Computed values

| Formula | Space group | System | Method | V/N [Å³/atom] |
|---|---|---|---|---|
| TiPdSi₂ | Pmn2₁ | under uniaxial strain of +1% in the [100] direction | PET-MAD-S 1.6 (machine-learned potential) | 14 |